DFT results

| Crystal | Symmetry | System | Functional | Remark | Effective mass of electrons [m_0] |
|---|---|---|---|---|---|
| triclinic C$_{26}$H$_{26}$Br$_{2}$N$_{2}$Se$_{3}$ | P$\bar{1}$ | - | OFR2 | - | 1.77 |
| double perovskite AuAgCs$_{2}$Cl$_{6}$ | I4/mmm | +0.8% [001] uniaxial strain | rSCAN | - | 0.33 |
| rock-salt CsF | Fm-3m | - | PBEsol | - | 0.40 |
| rhombohedral CoLiC$_{2}$O$_{6}$ | R$\bar{3}$ | - | rMS-RPBEl | - | 3.60 |
| rhombohedral GaIn$_{3}$Se$_{3}$S | R3m | under +2.4% shear between [11$\bar{2}$0] and [0001] | vdW-DF2 | - | 0.08 |
| rhombohedral Mg$_{2}$KBO$_{3}$F$_{2}$ | R32 | - | PBEsol | - | 0.59 |
| monoclinic Bi$_{2}$HfBaO$_{8}$ | C2/m | - | PBEsol | doubtful: two programs disagree under PBEsol | 0.25 |
| rhombohedral Hg$_{4}$Pb$_{3}$Se$_{2}$Te$_{5}$ | R3m | - | r2SCAN | - | 0.07 |
| triclinic C$_{6}$H$_{6}$N$_{2}$O$_{2}$Te | P$\bar{1}$ | +2% (001) biaxial strain, out-of-plane dimension fixed | rVV10 | - | 2.12 |
| tetragonal RaLi$_{2}$GeSe$_{4}$ | I$\bar{4}$2m | -2.4% [100] uniaxial strain | PBEsol | - | 0.39 |
| cubic MnZn$_{6}$O$_{8}$ | Fm$\bar{3}$m | - | PBEsol | - | 0.25 |
| cubic NaNbO$_{3}$ (sodium niobate) | Pm$\bar{3}$m | P = 2 GPa | v2-sregTM | doubtful | 0.40 |
| monoclinic SnCaK$_{2}$O$_{4}$ | P2/m | - | TM | - | 0.33 |
| SiGe | P-6m2 | -1.5% biaxial strain in the (10-10) plane | GLLB-SC | - | 0.32 |
| ZnGa2GeO6 | R3 | - | WC | - | 0.22 |
| Ga2TeSe | P63mc | - | LDA | doubtful | 0.08 |
| ZnCdTe2 | P-4m2 | +3% uniaxial strain along [110] | LDA | - | 0.06 |
| C4Br6 | C2/m | - | HSE06+D3(BJ) | doubtful | 1.59 |
| C5H5BrIN | P21/m | - | r2SCAN+D3(BJ) | doubtful | 2.93 |
| orthorhombic CsO$_{2}$Cl | Cmcm | +3% biaxial strain parallel to (100) | PBEsol | - | 0.86 |
| trigonal MgPbS$_{2}$ | P3m1 | P = 2 GPa | PBEsol | - | 0.47 |
| rhombohedral HfIn$_{2}$MgO$_{6}$ | R$\bar{3}$ | -1.5% uniaxial deformation along [1$\bar{1}$00], cell otherwise fixed | r2SCAN | - | 0.35 |
| tetragonal YSc$_{5}$N$_{6}$ | P4/mmm | - | r2SCAN | doubtful | 0.24 |
| rhombohedral COTe | R3m | P = 2 GPa | HSE06+D3 | - | 0.82 |